crystal, theory, result
"magnesium-doped GaSb with a dopant concentration of 10^19 cm⁻³, grown at 550 °C and anion share 0.5", VASP (PBEsol with hybrid band edges), log10 of the free hole concentration p in cm⁻³ 19.00; decimal logarithm of the compensation charge density in cm⁻³ 15.24; dopant supersaturation -0.0224 eV
"BP doped to 10^19.2 cm⁻³ with beryllium, grown at 1100 °C in 10^−2 bar of hydrogen with the anion chemical potential a fraction 0.2 of the way from the anion-poor to the anion-rich limit, and subsequently annealed at 925 °C", VASP (PBEsol), log10 of the free hole concentration p in cm⁻³ 19.20; acceptor ionization energy 0.0710 eV; log10 of the solubility limit in cm⁻³ 19.73; dopant supersaturation -0.245 eV
"ZnTe, doped with 10^20.6 cm⁻³ As and 10^20.5 cm⁻³ In, grown at 1000 °C with anion share 0.25", VASP (PBEsol), log10 of the free hole concentration p in cm⁻³ 19.91; log10 of the solubility limit in cm⁻³ 20.78; dopant supersaturation -0.185 eV
"SiC (polytype 4H, dopant Al, dopant concentration 10^18.9/cm³, growth temp. 1525 °C, anion share 1)", VASP (PBEsol with hybrid band edges), log10 of the free hole concentration p in cm⁻³ 16.55; acceptor ionization energy 0.354 eV; decimal logarithm of the compensation charge density in cm⁻³ 15.28; dopant supersaturation -0.251 eV